DFT results

Ba2LaO6Sb (Fm-3m), with the lattice vectors of Ba2TbSbO6 by r2SCAN0 => computed bandgap energy 7.12 eV
willemite-II N4Si3, biaxial ε∥ = +1%, (001) plane by DFT (PBEsol) => low-frequency dielectric constant 9.5 [experiment: unstrained N4Si3 (phase not stated): static permittivity = 7 (microwave)]
CdIn2O6Si (R3), R3-ordered, unlike-pair fraction 65% by DFT (r2SCAN) => mean atomic volume 11.1 Å³/atom
CoCu3Fe2 (Pm), pressure: 2 GPa by DFT (r2SCAN) => magnetic moment 1.21 Bohr magnetons per atom